Computed values

Calculations on an intermediate of the gas-phase silylation Ir(CH2CHCH2)(CO)3 + SiH4 → Ir(SiH3)(CO)3 + CH3CHCH2 (singlet, whose only reacting bonds are the old Ir-C and the new Ir-Si) with ωB97X-D3(BJ) yield a Ir-C distance (bond that the reaction breaks) of 2.17 Å, a Ir-C Mayer bond order (bond that the reaction breaks) of 0.78, a H-Si distance (bond that the reaction breaks) of 2.59 Å, a H-Si Mayer bond order (bond that the reaction breaks) of 0.11, a Ir-Si distance (bond that the reaction forms) of 2.40 Å and a Ir-Si Mayer bond order (bond that the reaction forms) of 0.75.

Calculations on gaseous Ir(C2H4)⁺ (triplet, cation of: (ethylene)iridium) with ωB97X-D3(BJ) yield a Ir-C distance (center to ligand) of 2.088 Å.

Calculations on gaseous Ir(CO)(NO) (name: carbonyl(nitrosyl)iridium) with ωB97X-D3(BJ) yield a Ir-C distance of 1.856 Å, a Ir-N distance of 1.737 Å and a C-Ir-N angle of 121 degrees.

Calculations on the reactant complex of the gas-phase ligand exchange IrCp(CO)2 + AlH3 → IrH(CO)2 + AlH2Cp (singlet spin state) with ωB97X-D3(BJ) yield a Ir-C distance (bond that the reaction breaks) of 2.23 Å, a Ir-C Mayer bond order (bond that the reaction breaks) of 1.85, a Al-H distance (bond that the reaction breaks) of 1.61 Å, a Al-H Mayer bond order (bond that the reaction breaks) of 0.93, a Ir-H distance (bond that the reaction forms) of 3.34 Å and a Ir-H Mayer bond order (bond that the reaction forms) of 0.00.